DFT results

[r²SCAN+U] MgCd2PuO6 (R3): other spins edge below the valence band top = 0.49 eV, other spins edge above the conduction band bottom = 0.76 eV